DFT results

Task: estimate the r2SCAN meta-GGA result for a 2D sheet of Pt3Se4Te2 (remark: doubtful).
Answer: E_vac − E_CBM 3.98 eV

Task: estimate the PET-MAD-S 1.6 (machine-learned potential) result for a substitutional bromine impurity at the chlorine site (BrCl) (site 2 of 2) in Fr2AsCl5 [I4mm] (substituted fraction x = 1/20).
Answer: energy of substitution 0.31 eV

Q: What does r2SCAN meta-GGA give for ordered LaSi0.125Ge0.875 [Cm]?
A: The mean separation ⟨d⟩ between germanium and its 2 closest neighbors is 2.696 Å and the mean separation ⟨d⟩ between silicon and its 2 closest neighbors is 2.616 Å.

Task: estimate the HSEsol result for the (11-20) face of NiCu3Al3 [R3m] (6.7 Å thick).
Answer: calculated E_gap 0.00 eV

Q: What does MS-PBEl give for a film with its surfaces parallel to the (10-10) planes of V2W (approximately 11 Å thick, {211} in cubic notation, with chromium replacing the outermost vanadium)?
A: The DOS within ~0.2 eV of EF is 0.972 states/eV per atom.

Q: What does AM05 give for a neutral boron vacancy (VB) in Ti3B2 [P4/mbm] (in the boron-rich limit, using a cell of 30 atoms) (remark: doubtful: it includes the strain energy of another functional's geometry)?
A: The defect formation enthalpy ΔHf is 2.90 eV.

Q: What does r2SCAN meta-GGA give for a neutral O vacancy (site 3 of 5) in Zr2O [P312] (36-atom cell, Zr-rich)?
A: The defect formation enthalpy ΔHf is -0.70 eV.

Q: What does HISS give for a substitutional antimony impurity at the selenium site (SbSe) in a sheet of bismuth selenobromide (BiSeBr) (substituted fraction x = 1/12) (remark: doubtful)?
A: The E_vac − E_VBM is 6.56 eV.